compound, case, method, Hf–Cl distance of the forming or breaking bond in the activated complex [Å], Hf–N distance of the forming or breaking bond in the activated complex [Å], Cl–Ti distance of the forming or breaking bond in the activated complex [Å]
pristine TiN(100), "reaction HfCl4 → HfCl3* + Cl* at a full inhibitor layer of ethanol (bound by EtOH → C2H5O* + ½ H2; 6.7 per nm²), less one molecule per cell,, 1.78 nm² cell", r²SCAN+rVV10, 3.14, 2.75, 2.73